## LuCuO2 (R-3m)
AM05 results
remark: doubtful: it includes the strain energy of another functional's geometry
formation energy from the elements: -2.41 eV/atom

## orthorhombic Ag2ZnAlTe4 (Ama2, orthorhombic)
LDA results
remark: doubtful: it includes the strain energy of another functional's geometry
relative energy vs. I-4 ordering: 7.200 meV per atom

## Al5Sb3Te3 (Pmm2), +0.5% biaxial strain in the (001) plane
HSE06 results
largest Te–ligand distance in the first coordination shell: 2.697 Å
strain component in the direction normal to (001): -0.432 %

## monoclinic SbSeCl (C2, monoclinic)
SG4 results
remark: doubtful: it includes the strain energy of another functional's geometry
formation energy from the elements: -0.38 eV/atom